| Formula | Space group | Functional | Remark | Electron effective mass m* [m_0] |
|---|---|---|---|---|
| lithium barium phosphide (Li$_2$BaP$_2$) | I4/mmm | DFT (r2SCAN) | - | 0.41 |
| CsZnInBr5Cl | P1 | DFT-LDA | - | 0.50 |
| Ba4BiTaO8 | Cmmm | BEEF-vdW | doubtful | 0.61 |
| CuLi$_4$NBr$_2$ | Immm | HISS | - | 0.46 |
| BaMgO2 | P4/nmm | DFT-LDA | - | 0.48 |
| thallium cadmium fluoride (Tl$_2$CdF$_4$) | I4/mmm | DFT (PBEsol) | - | 0.56 |
| Mg2VO4 | C2/m | hybrid DFT (HSE06) | doubtful | 4.87 |
| KHClI | Pm | DFT (r2SCAN) | - | 0.43 |